DFT results

gas-phase reaction e + TiCl3(OCH2CF3) → TiCl3 + OCH2CF3⁺ + 2e with rearrangement of the cation by B2GP-PLYP-D3(BJ)//ωB97X-D3(BJ) (remark: not checked against measurements) -> thermochemical reaction threshold ΔE(0 K) 12.04 eV
gas-phase dissociative electron attachment e⁻ + SnMe3 → SnMe2⁻ + CH3 by ωB97M-V//ωB97X-D3(BJ) (remark: not checked against measurements) -> thermochemical reaction threshold ΔE(0 K) 0.95 eV
gas-phase dissociative electron attachment e⁻ + ZnEt(iPr) → Zn(iPr) + C2H5⁻ by PBE0-D3(BJ)//ωB97X-D3(BJ) (remark: not checked against measurements) -> thermochemical reaction threshold ΔE(0 K) 2.97 eV
gas-phase dissociative electron attachment e⁻ + MoO2Cl(NEtMe) → MoO2Cl + NEtMe⁻ by B2GP-PLYP-D3(BJ)//ωB97X-D3(BJ) (remark: not checked against measurements) -> thermochemical reaction threshold ΔE(0 K) 3.33 eV
dissociative electron attachment to gas-phase SiH2(C2H4) yielding SiH(C2H4)⁻ + H by PBE0-D3(BJ)//ωB97X-D3(BJ) (remark: not checked against measurements) -> thermochemical reaction threshold ΔE(0 K) 2.14 eV
the gas-phase dissociative ionization e⁻ + AsOBr → AsO + Br⁺ + 2 e⁻ by CCSD(T)//ωB97X-D3(BJ) (remark: not checked against measurements) -> thermochemical reaction threshold ΔE(0 K) 14.46 eV
PF3⁺ + Pt(CO)2 + 2e⁻ fragmentation channel of gas-phase Pt(CO)2(PF3) under electron impact by PBE0-D3(BJ)//ωB97X-D3(BJ) (remark: not checked against measurements) -> thermochemical reaction threshold ΔE(0 K) 12.31 eV
the gas-phase ion-pair formation e⁻ + GeH3(SH) → GeH3⁺ + SH⁻ + e⁻ by CCSD(T)//ωB97X-D3(BJ) (remark: not checked against measurements) -> thermochemical reaction threshold ΔE(0 K) 9.01 eV
dissociative electron attachment to gas-phase ZrClBr3 yielding ZrClBr2⁻ + Br by ωB97M-V//ωB97X-D3(BJ) (remark: not checked against measurements; a ground state's spin is unsure) -> thermochemical reaction threshold ΔE(0 K) 2.57 eV
gas-phase DEA reaction WOBr3 + e⁻ → WOBr2 + Br⁻ by r2SCAN-D4//ωB97X-D3(BJ) (remark: not checked against measurements; a ground state's spin is unsure) -> thermochemical reaction threshold ΔE(0 K) 0.03 eV
dissociative electron attachment to gas-phase Si3Cl8 yielding SiCl3SiCl2SiCl2⁻ + Cl, parent molecule: octachlorotrisilane by ωB97M-V//ωB97X-D3(BJ) (remark: not checked against measurements) -> thermochemical reaction threshold ΔE(0 K) 1.24 eV
gas-phase dissociative electron attachment e⁻ + GaMe2(SiCl3) → GaMe2⁻ + SiCl3 by r2SCAN-D4//ωB97X-D3(BJ) (remark: not checked against measurements) -> thermochemical reaction threshold ΔE(0 K) 2.02 eV
ion-pair production in the gas phase (e + Ru(CO)3(N2) → N2⁺ + Ru(CO)3⁻ + e) by CCSD(T)//ωB97X-D3(BJ) (remark: not checked against measurements; some of this molecule's thresholds have a large triples correction) -> thermochemical reaction threshold ΔE(0 K) 14.63 eV
gas-phase ion-pair formation e⁻ + WOCl4(NHMe2) → WOCl4⁻ + HNMe2⁺ + e⁻ by PBE0-D3(BJ)//ωB97X-D3(BJ) (remark: not checked against measurements) -> thermochemical reaction threshold ΔE(0 K) 5.50 eV
gas-phase dissociative electron attachment e⁻ + ZrCl(OMe)2 → ZrCl(OMe) + OCH3⁻ by CCSD(T)//ωB97X-D3(BJ) (remark: not checked against measurements; a ground state's spin is unsure) -> thermochemical reaction threshold ΔE(0 K) 3.82 eV
gas-phase dissociative ionization e⁻ + AlMe2(dmp) → AlMe2⁺ + dmp + 2 e⁻, dmp: 3-dimethylaminopropyl by B2GP-PLYP-D3(BJ)//ωB97X-D3(BJ) (remark: not checked against measurements) -> thermochemical reaction threshold ΔE(0 K) 10.46 eV